DFT results

formula, space group, system, functional, remark, result
amorphous In-Ga-Zn oxide (In:Ga:Zn = 1:1:4), -, O atom (of those within 4 Å) whose 1s level changes most at an O vacancy (charge 0), LAK ΔSCF on r²SCAN geometries, not checked against measurements; a learned potential made the glass; some sites may ionize in a larger cell; some sites include a lasting rearrangement of the glass, "O 1s XPS binding-energy shift from the element's mean in the defect-free film (25-site average) 0.00 eV; O 1s core-level binding energy shift relative to the O average in the defect-free film (minimum over 25 sites) -0.62 eV; E_b(O 1s, highest of 25 sites) − E_b(O 1s, defect-free film mean) 0.73 eV; 1σ scatter in ΔE_B(O 1s) over 25 sites 0.35 eV; mean O 1s binding-energy shift of the 5 sites coordinated by 1 Ga and 3 Zn, referenced to the mean for O in the defect-free film 0.12 eV; mean O 1s binding-energy shift of the 3 sites coordinated by 2 In and 2 Zn, referenced to the mean for O in the defect-free film 0.24 eV"
cubic scandium oxide, No. 206, "Hᵢ–Al(Sc) pair, charge +1, on the Sc site with 6 O at 2.12 Å, atom: O with 1 H at 0.99 Å, 1 Al at 2.06 Å, 3 Sc at 2.24 to 2.39 Å and 1 O at 2.60 Å, 1.0 Å from the defect", HSE06 ΔSCF on r²SCAN geometries, such values missed their lab check, O 1s binding energy shift with respect to the pristine bulk 2.46 eV